DFT results

Cs4BeP2 in R-3m, No. 166 was studied in DFT-HSE06, where its computed direct gap Eg^dir equals 2.15 eV.
In the lab, CoO (Fm-3m) shows a density of 6.5 g/cm³ (298 K). cobalt(II) oxide in P63/mmc, No. 194 was studied in r²SCAN+U, where its ρ_calc equals 6.41 g/cm3.